Calculated properties

We ran PBEsol ΔSCF on HSE06 geometries on an O atom (bonded to 3 Al at 1.73 to 1.93 Å; 2.2 Å from the defect's centre; 2.3 Å into the amorphous Al2O3 from the interface) at an O vacancy (charge +2; 0.4 Å into the amorphous Al2O3 from the interface) in a stack of amorphous Al2O3 on amorphous InGaZnO4 (remark: atoms' shifts narrowly missed their lab check; one small model of the interface; includes a wider rearrangement of the stack; atoms move off their sites) and found that its ΔE_B(O 1s) relative to the same atom in the defect-free system is 0.76 eV, its initial-state component of the O 1s CLS vs. the same atom in the defect-free cell is 0.70 eV and its O 1s ΔBE, final-state part (with defect minus without, same atom) is 0.06 eV.

We ran DD-PBE0 on an O2 molecule at an interstitial site in amorphous InGaZnO with an In:Ga:Zn ratio of 1:2:1 (at a site beside a void where it rests at charge 0 as a triplet O2 molecule, with O bonded to Zn at 2.37 Å, and O bonded to no metal) (remark: a learned potential made the glass; not checked against measurements, and a related check on crystals missed; one site in one model; includes a lasting rearrangement of the glass) and found that its correlation energy U is 0.08 eV.

We ran RPBE on r2SCAN geometries on Ag on Ta's site in Ta2N (P-31m) (remark: not checked against measurements) and found that its defect formation energy of dissolved Ag, chemical potentials fixed by bulk Ag and bulk Ta is 3.19 eV.

We ran scalar-relativistic Hartree-Fock on the Rh + Ag system (two neutral atoms in free space) (lowest electronic state found, relative to the separate atoms) (remark: not checked against measurements) and found that its interaction energy at a separation of 0.35 Å is 8380.2 eV, its interaction energy at a separation of 0.4 Å is 5742.5 eV, its interaction energy at a separation of 0.45 Å is 4105.6 eV, its interaction energy at a separation of 0.5 Å is 3037.2 eV, its interaction energy at a separation of 0.6 Å is 1736.8 eV and its interaction energy at a separation of 0.7 Å is 999.0 eV.

We ran r2SCAN+rVV10 on polar orthorhombic (Pca21) HfO2 with N on 3.12% of the anion sites and compensating vacancies on 1.56% of the O sites (stress-free, Hf32O61N2 cell, uniform polarization reversal with the polar and spacer layers swapping roles) (remark: not checked against measurements) and found that its energy of the polarization-reversed state with respect to the starting state, for a fixed dopant arrangement is 31.6 meV per formula unit and its spontaneous polarisation along c, taken as half the switched charge is 51.9 μC cm⁻².

We ran rev-vdW-DF2 on r2SCAN+rVV10 geometries on one CH4 molecule in densified amorphous SiO2 (at one cell's bottleneck, in a ring of 7 Si and 7 O atoms, centred 1.84 Å from the nearest atom of the undisturbed glass, closest contact H to O 1.99 Å) (remark: not checked against measurements; the glass is a bond-switching model) and found that its energy barrier for permeation from the gas phase to the highest saddle point on the most favourable path through the glass is 3.45 eV and its activation energy for diffusion, from the most stable site to the top of the easiest path through the glass is 2.91 eV.

When an In atom (bonded to 5 O; 3.56 Å from the defect) at an O vacancy holding one H (charge -1; as H on metal; the missing O was bonded to 4 In; nearest metals In at 2.2 Å, In at 2.2 Å, In at 2.2 Å, In at 2.3 Å and In at 3.6 Å) in a-InGaZnO (In:Ga:Zn = 10:1:1) is calculated with DFT-r2SCAN (remark: such values missed their lab check, which had only other elements; a learned potential made the glass; it may ionize in a larger cell; metals trap two of the electrons, and in HSE06 such forms are almost never as stable as charge +1; the sign means little, as η is near 1), the ¹¹⁵In quadrupolar coupling constant C_Q is 242 MHz and the asymmetry parameter of the nuclear quadrupole interaction is 0.90.

We ran DFT-PBEsol on Ru at a substitutional site in fcc nickel (remark: the same calculation in RPBE missed its lab check) and found that its relaxation volume ΔV_rel is 3.9 Å3, its strain derivative of the formation energy under tensile biaxial strain in the (111) plane is -79 meV/% and its slope of defect formation energy vs. axial tensile strain, uniaxial stress in the [100] direction is -15 meV/%.

We ran rev-vdW-DF2 on W(CH3)2 on Si-terminated tetragonal WSi2(112) (remark: this method missed its lab check; some starts fell apart, so it may be short-lived) and found that its formation energy relative to W(s), CH4(g) and H2(g) is 1.12 eV.

We ran HSE06 on r2SCAN geometries on an O atom (bonded to 1 In, 1 Ga and 1 Zn; 2.49 Å from the defect) at interstitial H (charge -1; as H on metal; nearest metals In at 1.7 Å, Ga at 2.4 Å, In at 2.6 Å, In at 3.1 Å and In at 3.2 Å) in InGaZnO4 in the amorphous state (remark: such values missed their lab check; a learned potential made the glass; usually not the lowest form at this charge) and found that its NQCC C_Q for ¹⁷O is 4.82 MHz.

When atomic H on the Cu(111) surface (2.0 H atoms/nm², most stable site) is calculated with rev-vdW-DF2, the smallest of the three hydrogen vibration frequencies in the rigid-lattice approximation is 792 cm⁻¹, the ν_mid(H) (middle of 3 modes, fixed host) is 808 cm⁻¹ and the highest of the three H normal-mode frequencies in a rigid host is 1033 cm⁻¹.

We ran PBE0-D3(BJ) on r2SCAN+rVV10 geometries on the reaction Si-O + H2 → Si-H + H-O of one molecule with one Si-O bond in Si2N2O in the amorphous state (at one 1.6 Å bond picked as typical, with the attacked Si bonded to 3 O and 1 N, and the leaving O to 2 Si at an angle of 145° to the bond) (remark: not checked against measurements; a learned potential made the glass) and found that its ΔE(free molecule + empty glass → pre-reaction complex) is -0.12 eV.

We ran DD-PBE0 on HSE06 geometries on As at a substitutional site complexed with Pt at a substitutional site in diamond cubic elemental silicon (charge -1, spin 1, about C3v symmetry, nucleus: Pt with 3 Si at 2.31 Å and 1 As at 2.42 Å, part of the defect and with the most spin) (remark: transition-metal guests' couplings missed their lab check; the ground state is unsure; sensitive to the k-mesh; the orbital term is left out, and may be large) and found that its ¹⁹⁵Pt dipolar hyperfine constant A_dip (A_∥ = A_iso + 2A_dip) is -126 MHz.

When wurtzite GaN with 16.7% Nd on the cation sublattice (stress-free, one quasi-random Ga40Nd8N48 cell, single domain) is calculated with r2SCAN+rVV10 (remark: not checked against measurements), the C11 is 273 GPa, the C12 is 129 GPa, the C13 is 107 GPa, the C33 is 292 GPa and the C44 is 69 GPa.

When the gas-phase dissociative electron attachment e⁻ + ZnEt(NH2) → ZnEt⁻ + NH2 is calculated with ωB97M-V//ωB97X-D3(BJ) (remark: not checked against measurements), the thermodynamic threshold energy at 0 K is 2.81 eV.

When gaseous TiCl2Br (name: bromodichlorotitanium) is calculated with ωB97M-V//ωB97X-D3(BJ), the Ti 3d contribution to the hole orbital after ionisation without geometry relaxation is 80 %, the Ti 4s contribution to the hole orbital after ionisation without geometry relaxation is 10 %, the fraction of the vertically ionized orbital outside the occupied free-atom shells is 6 % and the RMS radius of the orbital vacated by vertical ionization is 1.1 Å.

We ran PBEsol ΔSCF on r2SCAN geometries on an O atom (bonded to 1 Si at 1.67 Å and 2 Hf at 2.11 to 2.28 Å; bonded to the added Si; 2.0 Å into the monoclinic HfO2(010) from the electrode's outer plane) at Si on Ti's site (0.4 Å outside the electrode's outer plane) in a stack of MIM structure with a monoclinic HfO2(010) dielectric, TiN(001) electrodes and 3.7 × 10¹⁴ cm⁻² of excess O (remark: atoms' shifts narrowly missed their lab check; one small model of the interface) and found that its ΔE_B(O 1s) relative to the same atom in the defect-free system is 1.01 eV, its initial-state component of the O 1s CLS vs. the same atom in the defect-free cell is 0.44 eV and its O 1s ΔBE, final-state part (with defect minus without, same atom) is 0.57 eV.

We ran DFT-HSE06 on a Ca atom occupying an In lattice site in bixbyite diindium trioxide (charge +1, spin 1, on the In site with 6 O at a mean 2.18 Å, about Ci symmetry, nucleus: In with 5 O at 2.08 to 2.21 Å, 2.55 Å from the atom with the most spin, mean of 2 alike) (remark: a lower, rearranged state exists; the isotropic part lacks core polarization) and found that its smallest-magnitude principal value of the ¹¹⁵In hyperfine tensor is -106 MHz, its A(¹¹⁵In) principal value (second largest in magnitude) is -107 MHz and its ¹¹⁵In hyperfine A-tensor eigenvalue with the largest absolute value is -110 MHz.

We ran transition-state theory on r2SCAN+rVV10 on the reaction AlMe2(OiPr) → C5H12AlO* + H* (by C-H scission; AlMe2(OiPr) = isopropoxodimethylaluminium) on Mo(110) (clean surface) (1.12 nm² cell, gas at 10 Pa) (remark: this method missed its lab check on sticking probabilities; a lower path may exist; other bonds change too; with estimated vibrations) and found that its log10 of the net turnover frequency in s⁻¹ at 150 °C, neglecting competing reactions is 4.4, its log10 of the net turnover frequency in s⁻¹ at 250 °C, neglecting competing reactions is 4.3, its log10 of the net turnover frequency in s⁻¹ at 350 °C, neglecting competing reactions is 4.3 and its log10 of the net turnover frequency in s⁻¹ at 450 °C, neglecting competing reactions is 4.3.

We ran CCSD(T)//ωB97M-V on the gas-phase reaction RhF3 + NH3 → RhF2(NH2) + HF (remark: not checked against measurements; the saddle lies below the separated products; the program warned about an electronic state; the reactants first form a complex; the barrier from the reactants' complex may be much higher) and found that its H_TS − ΣH(separated reactants) at 298 K, one step is -122.3 kJ/mol.

When the gas-phase reaction Hf(CH3)2Cp2 + SiH(OSiH3)3 → HfH(CH3)Cp2 + Si(CH3)(OSiH3)3 (second reactant: a molecular model of a hydride; surface modeled: silica) is calculated with ωB97M-V//ωB97X-D3(BJ) (remark: not checked against measurements), the H(products) − H(reactants) at 298 K is -30.4 kJ/mol, the Gibbs free energy of reaction at 100 °C and 1 bar is -32.8 kJ/mol, the Gibbs free energy of reaction at 200 °C and 1 bar is -33.5 kJ/mol, the Gibbs free energy of reaction at 300 °C and 1 bar is -34.1 kJ/mol and the Gibbs free energy of reaction at 400 °C and 1 bar is -34.7 kJ/mol.

We ran non-spin-polarized r2SCAN+rVV10//rev-vdW-DF2 in VASP on the reaction SiH3SiH2* → SiH3* + SiH2* on C49-TiSi2(021) (remark: the same calculation in rev-vdW-DF2 missed its lab check; these minima needn't be the lowest) and found that its forward activation energy from the local minimum immediately preceding the transition state is -0.003 eV and its E_TS − E(local minimum just after the TS) is 0.431 eV.

We ran RPBE//r2SCAN+rVV10 on the reaction Si2H6(g) + H* → SiH3* + SiH4(g) (exchange with a surface group; the molecule's Si atom gives one of its own H atoms to the leaving group, and takes the surface's) at a surface Si atom on H-covered Si0.75Ge0.25(001)-2×1, strained to the lattice of Si (−1.0%) (2.36 nm² cell) (remark: not checked against measurements; one random arrangement of the alloy) and found that its adsorption energy before reaction (negative if bound) is 0.39 eV, its reaction energy ΔE, separated reactants → separated products is -0.11 eV, its reaction energy from separated reactants to adsorbed products, before desorption is 0.02 eV and its E_des (product) is -0.13 eV.

We ran r2SCAN+rVV10 on NH2 adsorbed on GaN(0001), with NH2 on three in four of the top Ga atoms and NH3 on the rest (coverage 0.95 per nm², intact) (remark: the slab has an unscreened polarization field) and found that its shortest H-bond distance r(H···N), surface-donated is 2.19 Å and its largest Δd(N-H) on adsorption is -0.001 Å.